Relaxed structures from a DFT study of the aqueous cleavage of the Ge-Ge bond of Ge(GeH3)(OH)2-GeH3 (a cluster model of germanium) by HF2⁻; 2 further explicit waters

They can include metastable forms and fragments. Learned potentials proposed many of the starting structures.

The reactants' complex (2 F, 3 Ge, 13 H and 4 O atoms, charge -1, singlet), relaxed in B3LYP-D4 in a continuum of water:
22
pbc="F F F"
O -1.16 -0.797 0.111
Ge 0.431 -0.091 0.688
O 0.664 1.419 -0.322
Ge 0.191 0.563 3.035
Ge 2.159 -1.663 -0.012
F -1.539 2.913 0.132
F -2.969 1.156 0.439
O -1.062 -1.557 -2.497
O 0.541 0.719 -3.018
H -1.894 -0.148 0.25
H -0.075 2.053 -0.159
H 1.488 1.246 3.509
H -0.989 1.54 3.191
H -0.064 -0.69 3.893
H 3.54 -1.049 0.276
H 2.003 -2.965 0.793
H 2.025 -1.962 -1.515
H -2.267 2.054 0.289
H -0.511 -2.354 -2.517
H -1.126 -1.319 -1.536
H 0.619 1.023 -2.085
H -0.006 -0.093 -2.943

The products' complex (2 F, 3 Ge, 13 H and 4 O atoms, charge -1, singlet), relaxed in B3LYP-D4 in a continuum of water:
22
pbc="F F F"
O 0.804 0.898 1.224
Ge -1.009 0.853 0.979
O -1.922 1.796 2.235
Ge -2.046 -0.204 -0.952
Ge 1.099 -2.889 0.62
F -1.116 -0.655 2.118
F -0.802 2.52 -0.018
O 0.768 2.544 -2.231
O 2.279 0.472 -1.053
H 1.051 0.154 1.798
H -2.013 2.712 1.926
H -1.036 -0.224 -2.111
H -3.273 0.632 -1.362
H -2.485 -1.64 -0.617
H 0.555 -2.011 -0.517
H -0.059 -3.648 1.288
H 2.103 -3.905 0.041
H 1.815 -2.012 1.661
H 1.366 1.812 -1.967
H 0.152 2.598 -1.468
H 2.008 -0.402 -1.373
H 1.759 0.599 -0.221

An intermediate (2 F, 3 Ge, 13 H and 4 O atoms, charge -1, singlet), relaxed in B3LYP-D4 in a continuum of water:
22
pbc="F F F"
O -1.13 0.828 1.257
Ge 0.456 0.315 1.932
O 0.334 -1.435 2.286
Ge 2.47 1.134 0.825
Ge -0.49 1.858 -1.845
F 1.033 -2.759 -0.019
F 0.31 0.92 3.611
O -0.672 -1.855 -1.432
O -2.618 -1.267 0.306
H -0.994 1.275 0.367
H 0.307 -2.357 -0.652
H 3.663 0.694 1.684
H 2.499 0.489 -0.564
H 2.355 2.661 0.748
H 0.004 0.509 -2.579
H -1.461 2.283 -3.044
H 0.754 2.716 -2.368
H 0.617 -1.972 1.513
H -1.449 -1.646 -0.836
H -0.4 -0.992 -1.812
H -3.421 -0.906 -0.099
H -2.166 -0.491 0.722
